First-principles data

formula & space group & system & experiment & method & remark & result \\
\hline
HfTi5N4 & P-1 & neutral Ti vacancy (site 2 of 3), 30-atom cell & - & PBEsol & - & DOS within ~0.4 eV of E$_{F}$ 0.553 states/eV per atom \\
Ga$_{5}$AlPSb$_{5}$ & P1, No. 1 & Sb-site Se (Se$_\text{Sb}$) (site 5 of 5), 1/10 substitution & - & r2SCAN & doubtful & substitution energy E$_{sub}$ -0.35 eV \\
SrAgZn$_{2}$In & Imm2, No. 44 & (100) surface plane, 4.3 Å thick film & - & HISS & doubtful: it includes the strain energy of another functional's geometry & surface energy per unit area 0.76 J/m² \\
Hf3RhCo2Al3 & P-62m & (10-10) surface, 5.9 Å film & - & HSE06 & doubtful: it includes the strain energy of another functional's geometry & surface energy per unit area 2.34 J/m² \\
Zr$_{2}$VFe$_{3}$ & R-3m, No. 166 & Zr-site W (W$_\text{Zr}$), 1/8 substitution & - & PBEsol+DMFT & - & maximum dynamically screened moment of a d shell in the paramagnetic state 0.811 μB; highest instantaneous on-site magnetic moment of the d electrons 1.987 μB \\
BiRhBr$_{6}$ & C2, No. 5 & - & - & rVV10 & - & formation energy per atom -0.84 eV per atom \\
Ba2GeO2S2 & P21/m & (010) surface, 15.3 Å film & - & PBEsol & - & surface energy per unit area 0.47 J/m² \\
Bi$_{5}$SbSe$_{2}$Te$_{7}$ & Cm, No. 8 & two-dimensional (2D) nanosheet, 1 monolayer & - & HISS & - & CBM depth below vacuum 4.44 eV \\
SrHg2InBi & C2/m & - & - & r2SCAN & - & calculated band gap 0.00 eV \\
Sc$_{2}$InS & R-3m, No. 166 & (11-20) surface plane, 7.1 Å thick film & - & HISS & doubtful: it includes the strain energy of another functional's geometry & surface energy per unit area 1.21 J/m² \\
AcGaF6 & R-3m & (11-20) surface, 7.1 Å film & - & HISS & - & calculated E$_{g}$^dir 9.623 eV \\
Pd$_{3}$PtAu$_{2}$Zn$_{2}$ & I4mm, No. 107 & - & - & SG4 & - & DOS within ~0.4 eV of E$_{F}$ 0.338 states/eV per atom \\
TaMoFe$_{4}$ & - & slab cut parallel to the (10-10) plane, thickness of about 8 Å, with substitution of the outermost Fe by Mn & - & PBEsol & - & average nearest-neighbor distance ⟨d$_{NN}$⟩ 2.407 angstrom; thickness t measured between outermost atomic centres 7.170 angstrom; d$_{NN}$ between a substituted site and the rest of the film 2.439 angstrom \\
Ra$_{2}$LaOsO$_{6}$ & Fm-3m, No. 225 & (110) surface plane, 12.2 Å thick film & - & HSEsol & not the ground state; doubtful: this k-mesh is coarse for a metal & valence band maximum below the vacuum level 3.81 eV \\
KBaSb & F-43m, No. 216 & (110) surface plane, 8.6 Å thick film & - & LAK & doubtful: it includes the strain energy of another functional's geometry & surface energy per unit area 0.39 J/m² \\
BaCaZn$_{2}$Ga$_{2}$ & P-3m1, No. 164 & Ga-site Cd (Cd$_\text{Ga}$), 1/8 substitution & - & HSE06 & - & substitution energy E$_{sub}$ 0.39 eV \\
BaMnWO$_{6}$ & P312, No. 149 & - & - & r2SCAN+rVV10 & - & calculated largest gap near E$_{F}$ 2.353 eV; calculated energy gap between occupied and unoccupied states 2.353 eV \\
NaTlO$_{2}$ & I4$_{1}$/amd, No. 141 & (101) surface plane, 12.8 Å thick film & - & LDA & - & valence band maximum below the vacuum level 5.02 eV \\
gamma-TeO2 & P212121 & - & TeO2 (α, P41212): optical gap = 3.75 eV & WC & - & calculated largest gap near E$_{F}$ 2.922 eV; calculated energy gap between occupied and unoccupied states 2.922 eV \\
LaRhNiSi$_{2}$ & P4/nmm, No. 129 & (100) surface plane, 6.1 Å thick film & - & vdW-DF-cx & doubtful: it includes the strain energy of another functional's geometry & surface energy per unit area 1.93 J/m² \\
V$_{2}$RhPd$_{2}$ & I4/mmm, No. 139 & (110) surface plane, 5.7 Å thick film & - & r2SCAN+SOC & - & DOS within ~0.2 eV of E$_{F}$ 1.124 states/eV per atom \\
LiSO$_{3}$F (lithium fluorosulfonate) & C2/m, No. 12 & - & - & r2SCAN+rVV10 & - & formation energy per atom -1.98 eV per atom \\
HfTi$_{2}$GeO$_{8}$ & Immm, No. 71 & O-site P (P$_\text{O}$) (next to 1 Hf and 2 Ti), 1/32 substitution & - & HSE06 & - & substitution energy E$_{sub}$ 7.23 eV \\
Sr$_{2}$RhZn & R3m, No. 160 & neutral Sr vacancy defect (Vac$_\text{Sr}$) (site 2 of 2), supercell of 28 atoms & - & HSE06 & - & DOS within ~0.4 eV of E$_{F}$ 0.496 states/eV per atom \\